r²SCAN+rVV10 predicts that tetragonal (P42/nmc) ZrO2 with Sr on 6.25% of the cation sites and Ta on 12.5% of the cation sites (stress-free, one quasi-random Zr26Ta4Sr2O64 cell) (remark: the tetragonal cell is distorted, and is tetragonal only on average) has an average QTAIM atomic charge of Ta of 3.02 e, an average QTAIM atomic charge of Zr of 2.69 e, an average QTAIM atomic charge of Sr of 1.60 e and an average QTAIM atomic charge of O of -1.33 e. r²SCAN+rVV10 gives tetragonal Hf$_{0.5}$Zr$_{0.5}$O$_{2}$:Ca,Ta (P42/nmc, 3.12% Ca and 6.25% Ta relative to all cations) (stress-free, Zr$_{15}$Hf$_{14}$Ta$_{2}$CaO$_{64}$ SQS supercell, one configuration) (remark: the tetragonal cell is distorted, and is tetragonal only on average) an average QTAIM atomic charge of Ta of 3.02 e, an average QTAIM atomic charge of Hf of 2.74 e, an average QTAIM atomic charge of Zr of 2.70 e, an average QTAIM atomic charge of Ca of 1.59 e and an average QTAIM atomic charge of O of -1.35 e.